We ran HSE06 with spin-orbit coupling on PbAl2O4 [Ama2] and found that its HSE06 lowest direct band gap minus fundamental band gap, both including spin–orbit coupling is 0.08 eV and its HSE06 VBM valley splitting is 1 meV. We ran HSE06 with spin-orbit coupling on Rb2Zn3Te4 [Ibam, orthorhombic] and found that its HSE06 lowest direct band gap minus fundamental band gap, both including spin–orbit coupling is 0.00 eV.